Calculations on Li2NbBiO6 (space group R3) (+2% axial strain in the [0001] direction) with HSE06@PBE yield a calculated energy band gap of 3.02 eV.

Calculations on Pb2ZrSnO6 (space group I4mm) with HSE06@PBE yield a calculated energy band gap of 3.42 eV.

With r²SCAN+rVV10, we obtain for TiCr3Al2C2 (space group P3m1) a calculated energy band gap of 0.00 eV.

With HSE06@PBE, we obtain for ordered MgS0.875Se0.125 (space group P3m1) (+1% [0001] uniaxial strain, lateral dimensions fixed) a calculated energy band gap of 3.64 eV.

Calculations on HfSnS2Se2 (space group P3m1) with rev-vdW-DF2 (remark: doubtful) yield a calculated energy band gap of 0.18 eV.

With LDA, we obtain for YScAl2O6 (space group Imm2) a calculated energy band gap of 3.77 eV.

Calculations on Sn (space group Imma) with LDA yield a calculated energy band gap of 0.00 eV. When Sn (α (gray tin)) is measured, the band gap is 0.0 eV.

Calculations on fluorite HfO2 with GW (G₀W₀@PBE) yield a calculated energy band gap of 5.20 eV. Experiment gives HfO2 (phase not stated) a band gap of 6.0 eV (gate oxide).

With HSE06, we obtain for β-NaS (space group P63/mmc) (-1% uniaxial strain along [0001]) a calculated energy band gap of 2.41 eV.

Calculations on CdSnO2 (space group P4mm) (using the MgSnO2 cell parameters) with HSE06@PBE yield a calculated energy band gap of 1.05 eV.

With GGA-PBEsol, we obtain for HfTaMoC3 (space group P-3m1) (-0.75% axial strain in the [11-20] direction) a calculated energy band gap of 0.00 eV.

With PW91, we obtain for Ru2Rh (space group C2/c) (+2.4% [001] uniaxial strain, lateral dimensions fixed) a calculated energy band gap of 0.00 eV.